With r²SCAN+rVV10, we obtain for the band of the Ga-O stretch of OH bonded to Ga (mixed with the antisymmetric Ga-O stretch of OH bonded to two Ga; the 3rd highest in wavenumber of 3 such; 2 modes per cell) on hydroxylated β-Ga2O3(010), with 5.8 terminal OH and 5.8 bridging OH per nm² (1.4 nm² cell) (remark: noisy force constants) a Cartesian force constant of the bonded pair projected onto the bond axis of 10.4 eV/Å² and a portion of the band attributable to the stated motion of 75 %.